Computed values

HSE06 hybrid DFT run on monoclinic HfO2 (space group No. 14), Hf-site Nb adjacent to Hf-site Sn (Nb_Hf–Sn_Hf), charge -2, spin 1/2, about C1 symmetry, nucleus: Hf with 7 O at 2.04 to 2.25 Å, 3.54 Å from the atom with the most spin finished: Voronoi atomic spin population ρ = 0.002 electrons, d-projected spin magnetization within the atom's PAW sphere = 0.001 electrons